Calculated properties

Al2 In3 N2 P3 (Imm2, no. 44) by hybrid DFT (HSE06) → theoretical smallest direct gap 1.026 eV
Ti2WRu (P4/mmm), (110) surface, 6.5 Å film by optB88-vdW → density of states within about 0.2 eV of the Fermi level 1.437 states/eV per atom
Ga1 La4 Zn3(11-20) surface (R-3m, no. 166), 10.4 Å film by DFT (PBEsol) → density of states within about 0.2 eV of the Fermi level 0.896 states/eV per atom
TeOSe (P21/m), P substituting for Se, 1 in 8 by DSH → theoretical gap between filled and empty levels 1.034 eV, net spin moment of the cell 1 μB, largest spin moment on one atom 0.523 μB
Hf3 In1 Zn2(101) surface (P4/mmm, no. 123), 11.7 Å film by hybrid DFT (HSE06) → density of states within about 0.2 eV of the Fermi level 0.745 states/eV per atom
Ge3 S4 Se2 Sn1 Te2 (Cm, no. 8) by r2SCAN+D3(BJ) → density of states within about 0.4 eV of the Fermi level 0.184 states/eV per atom
FeP4 (C2221), (010) surface, 10.1 Å film by DFT (PBEsol) → surface energy 2.04 J/m²
C1 Hf1 N2 Nb2 (I4mm, no. 107) by DFT (r2SCAN) → lattice constant a 3.151 Å, lattice constant c 13.65 Å, density 9.906 g/cm³, mean distance to the nearest neighbour 2.198 Å, shortest distance between two atoms 2.166 Å
Cu5 Ni1 (P-3m1, no. 164) by DFT (r2SCAN) → formation energy 0.01 eV per atom
Co3 Ni3 Pd1 (I4mm, no. 107), neutral Ni_{Co} (site 1 of 3), 35-atom cell by DFT (PBEsol) → density of states within about 0.4 eV of the Fermi level 1.240 states/eV per atom, spin polarisation near the Fermi level -64.50 %, net spin moment of the cell 35.46 μB, largest spin moment on one atom 1.812 μB
Hf2 Se6 Sn1, neutral Hf_{Sn} in a sheet, 36-atom cell by DFT (PBEsol) → electron affinity 5.54 eV
NaLi2Ca6N3Te3 (C2/m) by HSE12s → theoretical band gap 1.29 eV